DFT results

When AsGaSZn (11-20) (space group R3m) (film thickness 13.7 Å) is calculated with GGA-PBEsol, the surface energy is 0.57 J m-2. We ran HSE on CuGaMn (11-20) (space group P-6m2) (film thickness 6.1 Å) and found that its total magnetic moment per atom is 1.37 μB per atom. We ran r²SCAN on CdCu<sub>2</sub>S<sub>2</sub>SiTe<sub>2</sub> (110) (space group Fmm2) (film thickness 8.6 Å) and found that its E<sub>vac</sub> − E<sub>VBM</sub> is 5.40 eV. We ran HISS on a neutral missing B atom (site 2 of 4) in B<sub>6</sub>FeNi<sub>5</sub> (space group Amm2) (calculated in a cell of 36 atoms) and found that its DOS within ~0.4 eV of E<sub>F</sub> is 0.185 states/eV per atom, its DOS spin polarization near E<sub>F</sub> is -1.34 %, its total spin magnetic moment of the cell is 6.612 μ_B and its largest single-site spin moment (m<sub>max</sub>) is 2.469 μ_B. When La6Ni4N6Sb3P (space group Amm2) is calculated with r²SCAN, the mean nearest-neighbour distance of Sb is 2.096 Å. We ran HISS on CrN<sub>3</sub>Zr<sub>2</sub> (space group Immm) and found that its total magnetic moment per atom is 0.47 μB per atom. We ran GGA-PBEsol on AuS<sub>3</sub>Ta (space group Cmcm) and found that its formation energy per atom is -0.69 eV atom⁻¹. When La<sub>3</sub>PdZn (110) (space group C2/m) (film thickness 10.4 Å) is calculated with SG4, the DOS within ~0.2 eV of E<sub>F</sub> is 0.971 states/eV per atom. When Pt replacing Cu in Cu<sub>2</sub>InPd (space group P4/mmm) (on 1 of 16 sublattice sites) is calculated with r²SCAN, the lattice parameter along the a axis is 3.885 Å, the c is 3.890 Å, the average nearest-neighbor distance at the 12-coordinate dopant site is 2.777 Å and the ΔV<sub>atom</sub>/V<sub>atom</sub> is 0.797 %. We ran MS-B86bl on Fe<sub>2</sub>O<sub>3</sub> (space group R-3c) and found that its DOS within ~0.4 eV of E<sub>F</sub> is 0.285 states/eV per atom, its DOS spin polarization near E<sub>F</sub> is -97.41 % and its largest single-site spin moment (m<sub>max</sub>) is 0.955 μ_B. Experiment gives Fe2O3 (hematite, R-3c) an ordered moment of 4.9 μB (for Fe, bulk). We ran rVV10 on In2S2Se (space group R-3m) and found that its C<sub>44</sub> is 14.88 GPa and its Poisson's ratio ν<sub>H</sub> in the Hill approximation is 0.274. We ran HSE on CS<sub>3</sub>Y<sub>4</sub> (100) (space group I4/mmm) (film thickness 8.1 Å) (remark: doubtful) and found that its DOS within ~0.2 eV of E<sub>F</sub> is 0.194 states/eV per atom.